BaYbMg4P4 in P-3m1, #164 by r²SCAN → net moment 0.0 μB per atom
Na3Mn2AuO6 in P-1, #2 by r²SCAN+U+rVV10 → net moment 0.0 μB per atom
H4P3O2Cl7 in P1, #1 by r²SCAN+rVV10 → net moment 0.0 μB per atom
Rb3Nb5O10 in Amm2, #38 by r²SCAN → net moment 0.0 μB per atom
CdIn2Se4 in I-42m, #121 by HSEsol → net moment 0.0 μB per atom
Ti2MnCo2Sb3 in P3m1, #156 by r²SCAN (remark: the magnetic order is undecided) → net moment 0.5 μB per atom
Ta2NbB2 in P4/mbm, #127 by GGA-PBE → net moment 0.0 μB per atom
ZnSnP2 in P-4m2, #115 by r²SCAN+rVV10 → net moment 0.0 μB per atom
LiMgMn2S4 in Pmn2_1, #31 by r²SCAN (remark: the magnetic order is undecided) → net moment 0.0 μB per atom
Lu5Pt3 in P6_3/mcm, #193 by r²SCAN → net moment 0.0 μB per atom
YHS in P6_3/mmc, #194 by HSEsol → net moment 0.0 μB per atom
LiRaSeF in P4/nmm, #129 by HSE → net moment 0.0 μB per atom
chalcopyrite BeSiN2 by HSE → net moment 0.0 μB per atom
CsBiSe2 in R-3m by r²SCAN → net moment 0.0 μB per atom
BeSe in P4/nmm, #129 by rev-vdW-DF2 → net moment 0.0 μB per atom
NaMn4O8 in F-43m, #216 by r²SCAN → net moment 0.8 μB per atom
CaNi2Si3 in P4mm, #99 by r²SCAN → net moment 0.0 μB per atom
BaLu3ZrN5 in R3m by r²SCAN → net moment 0.0 μB per atom
Ra2LuTaO6 in Fm-3m, #225 by r²SCAN → net moment 0.0 μB per atom
Gd2Cl3 in C2/m, #12 by GGA-PBE → net moment 0.0 μB per atom
KAg3BaS3 in P-6c2, #188 by r²SCAN+rVV10 → net moment 0.0 μB per atom
SrGe2S5 in Fdd2 by r²SCAN → net moment 0.0 μB per atom
TlBiHf2O6 in R3, #146 by r²SCANh → net moment 0.0 μB per atom
LaCoGe in P4/nmm by r²SCAN → net moment 0.0 μB per atom